Calculated properties

We ran RPBE//r2SCAN+rVV10 on the reaction AlBr2* + F* + SiBr4(g) → AlBr3* + SiFBr3(g) at a top Al atom (originally bonded to 2 O and 2 F) on amorphous Al₂O₃ with 7.2 F/nm² (1.11 nm^2 surface supercell) (remark: not checked against measurements; a state may be metastable; one patch of a glass that a learned potential made; the surface is metastable, as it has a lower form) and found that its energy change on ligand uptake is 0.87 eV.
We ran rev-vdW-DF2//r2SCAN+rVV10 on the reaction Hf(OCH3)* + F* + Si(CH3)3(OCH3)(g) → Hf(OCH3)2* + SiF(CH3)3(g) at a top Hf atom (originally bonded to 5 F and 1 O) on amorphous HfO₂ with 6.7 F/nm² (1.19 nm^2 surface supercell) (remark: not checked against measurements; one patch of a glass that a learned potential made; the surface is metastable, as it has a lower form) and found that its energy change on ligand uptake is -0.46 eV.